DFT results

HSE06 gives a vacancy of B next to a vacancy of N in BN (F-43m) (charge +2, spin 1, about C3v symmetry, nucleus: N with 4 B at 1.56 to 1.58 Å, 2.47 Å from the atom with the most spin, mean of 6 alike) an isotropic ¹⁴N hyperfine coupling a of 2.89 MHz, an axial ¹⁴N hyperfine coupling b (A∥ = a + 2b) of 1.13 MHz, a quadrupole coupling eQVzz/h of ¹⁴N of 0.28 MHz, a field-gradient asymmetry η of 0.12, a net spin on the atom (in its Voronoi cell) of 0.034 electrons and a net s spin on the atom (in its PAW sphere) of 0.002 electrons.
HSE06 ΔSCF on r²SCAN+rVV10 geometries gives a Ti atom (in I3Ti; bonded to 3 I, and to 3 Si of the surface) of reacted TiI4 (split into I3Ti (on Si) and I (on Si)) on clean Si(100)-p(2×2) with buckled dimers (surface coverage 0.85 nm⁻²) (remark: its lab check passed, but had no case like this; its calibration, in a metal, may not carry over; other products may be lower; less sure, as electrons probably drifted into a level that the hole pulls down; less sure for a transition metal in a compound) a core-level Ti 2p3/2 binding energy (from the vacuum level of the adsorbate-free surface, calibrated to one measured line) of 459.88 eV.
transition-state theory on r²SCAN+rVV10 predicts that the reaction Si-C + HF → Si-F + H-C of one molecule with one Si-C bond in SiBCN (amorphous, 8 at% H, model formula Si28B24N54C8H10) (one site chosen for a low TS energy: bond length 1.82 Å, Si under attack bound to 3 N and 1 C, departing C bound to 1 B and 2 Si at 106° and 133° from the bond) (remark: not checked against measurements; the glass is a bond-switching model; other bonds change too; this glass's gap and easiest reactions may be those of defects; may be several orders of magnitude too high; the attacked bond doesn't fully break; counted from a lower form of the glass; no tunnelling or back reaction) has a log10 of the rate per bond in s⁻¹ (in equilibrium with the gas at 1 bar, 25 °C) of 9.9.
rev-vdW-DF2 predicts that SiI2N(C(CH3)(NCH(CH3)2))(CH(CH3)2)* → iPr-amd* + SiI2* on the Ni/Si-terminated NiSi(111) surface (iPr-amd: N,N'-diisopropylacetamidinate) (remark: close to its periodic image, so may depend on the cell's size; further bonds break past the saddle) has a N-Si distance in the transition state (breaking bond) of 2.41 Å, a magnitude of the transition state's imaginary frequency (rigid slab) of 173 cm-1, a net Bader charge on the adsorbate in the transition state of -0.79 e and a zero-point correction to the forward barrier of -0.04 eV.
RPBE on r²SCAN geometries gives La_i in amorphous Ti37Al27C36 (initial guess: largest voids, structure relaxed, mean across sites) (remark: the same calculation in r2SCAN missed its lab check; a learned potential made the glass; single hops understate the barrier to diffusion) a barrier of the easiest single hop of 1.68 eV and a solution energy at the easiest hop's saddle (against bulk La) of 2.07 eV.
rev-vdW-DF2//r²SCAN+rVV10 gives the reaction MoOF5* + H2 → MoHOF4* + HF on a-HfO2 slab with 6.7 OH per nm² following the reaction MoF6 → MoF5(ads) + F(ads) (one O migrates from the surface onto Mo during relaxation of the product) (slab cell with a surface area of 1.19 nm²) (remark: not checked against measurements; one patch of a glass that a learned potential made; the precursor's own reaction is doubtful) a reaction energy (from the separated reactants to the adsorbed products) of 0.89 eV, a reaction energy (from the separated reactants to the separated products) of 1.47 eV, a reaction energy (from the separated reactants to the separated products, with the surface annealed) of 1.31 eV and a desorption energy of the gaseous product of 0.59 eV.
CCSD(T)//ωB97X-D3(BJ) gives gaseous SiMe2(SiH3) (name: dimethyl(silyl)silicon) (remark: not checked against measurements) a vertical ionization energy of 7.38 eV, an adiabatic ionization energy of 6.55 eV, a vertical electron affinity of 0.75 eV, an adiabatic electron affinity of 1.39 eV and an anion vertical detachment energy of 1.97 eV.
optB88-vdW//r²SCAN+rVV10 predicts that an inhibitor layer of trimethoxy(propyl)silane (bound by Si(nPr)(OMe)3 → SiC6H15O3* + ½ H2) on bare (111) face of copper (slab cell with a surface area of 1.48 nm²) (remark: r2SCAN+rVV10 missed its lab check on layers' densities and losses; this layer may not form) has a reaction energy per added molecule (from 0 to 0.7 per nm²) of -0.09 eV and a reaction energy per added molecule (from 0.7 to 1.3 per nm²) of -0.13 eV.
r²SCAN-D4//ωB97X-D3(BJ) gives the reaction Rh(NH2)2(g) + e⁻ → Rh(NH2)⁻(g) + NH2(g) (remark: not checked against measurements) a thermochemical threshold energy at 0 K of 2.04 eV.
RPBE//rev-vdW-DF2 predicts that the reaction IrCl(CO)3(g) + HCOOH(g) → Ir(s) + CO2(g) + 3 CO(g) + 1/2 H2(g) + HCl(g) (remark: this method missed its lab check, putting depositions too far uphill) has an electronic reaction energy of 1.92 eV, a reaction free energy with each gas at 1 bar (200 °C) of -0.57 eV, a reaction free energy with each gas at 1 bar (300 °C) of -1.02 eV and a reaction free energy with each gas at 1 bar (400 °C) of -1.47 eV.
rev-vdW-DF2 gives O absorbed interstitially just beneath the RhAl(110) surface with Al/Rh termination (oxygen overlayer of 5.3 atoms/nm² (4 per cell), most loosely bound atom at its most stable interstitial site within a depth of 2.15 Å, others left adsorbed) a height of O above the clean surface's top atoms of -0.89 Å, a distance from O to the nearest Al of 1.83 Å, a distance from O to the nearest Rh of 2.25 Å, a distance from O to the nearest other O of the layer of 2.73 Å and a Bader charge of O of -1.38 e.
r²SCAN+rVV10 on rescaled PBEsol geometries gives the A step (close-packed, with a square microfacet) on the N-ended (111) surface of titanium nitride (Fm-3m, No. 225) (stepped (113) surface, 4.3 Å terraces separated by unreconstructed monolayer-high steps, edge termination favored by PBEsol at the middle of the chemical potential range, least coordinated site N with 3 neighbors, 0.33 N atoms per period short of the bulk-plus-terrace count) (remark: such dipoles came out smaller than the few measured ones) a step dipole moment per period (positive if it lowers the work function) of 1.060 D.
ωB97M-V//r²SCAN+rVV10 predicts that tetrakis(dimethylamido)hafnium adsorbed on a full inhibitor layer of acetic acid (bound by AcOH + OH* → C2H3O2* + H2O; 3.4 per nm²) on OH-terminated amorphous SiO2 (4.1 OH nm⁻²) (slab cell with a surface area of 1.45 nm²) (remark: not checked against measurements; one patch of a glass that a learned potential made; the slab has a lower form) has a molecular adsorption energy (negative if bound) of -1.18 eV.
r²SCAN+rVV10 gives single Zn atom on freestanding 1T-PtSe2 monolayer with two Se vacancies at nearest sites on opposite faces (remark: not checked against measurements; leaving the opening costs more) a barrier to pass through the sheet from where it lands of 0.68 eV.
r²SCAN+rVV10//rev-vdW-DF2 gives the reaction CH3NH2* → CH3NH* + H* on Si-terminated PtSi(011) (axes b < a < c) (remark: not checked against measurements) a reaction energy (each species adsorbed separately) of -0.62 eV.
r²SCAN ΔSCF on r²SCAN+rVV10 geometries gives an N atom (in AlCl2H5HfN3; bonded to 2 H, Al and Hf) of the adsorbed product of the step Hf-N-H* + AlCl3 → Hf-N-AlCl2* + HCl (earlier: HfCl4 binds at N-H and loses Cl as HCl, then NH3 replaces the grafted group's Cl with NH2, releasing HCl (three times)) on β-Si3N4(0001) slab terminated by 6.0 NH2 and 6.0 NH per square nanometer of surface (surface coverage 0.67 nm⁻²) (remark: not checked against measurements; the product may have lower forms) a core-level N 1s binding-energy shift (relative to N bonded to 3 H in gaseous NH3) of -3.41 eV, an initial-state part of the N 1s shift (relative to N bonded to 3 H in gaseous NH3) of -1.02 eV and a final-state (screening) part of the N 1s shift (relative to N bonded to 3 H in gaseous NH3) of -2.39 eV.